DFT results

formula & symmetry & system & theory & remark & result \\
\hline
In6Sb2Se3S & Amm2 & - & TM & doubtful: it includes the strain energy of another functional's geometry & E$_{f}$ -0.33 eV atom⁻¹ \\
IrNiCuAl & F$\bar{4}$3m, cubic & - & r²SCAN & without LO-TO splitting & highest Γ-point phonon frequency 325 cm⁻¹ \\
GeSiN$_{2}$O & Cm, monoclinic & +1.5% biaxial strain in the (001) plane & HSE06+BSE & - & electron–hole binding energy of the lowest direct excitonic state 0.507 eV; energy of the first bright exciton 4.793 eV; n at 589 nm including e–h interaction 2.001 \\
AgAl$_{5}$ & C2/m, monoclinic & - & r2SCAN+rVV10 & - & electronic density of states near the Fermi level (within about 0.2 eV) 0.352 states/eV per atom \\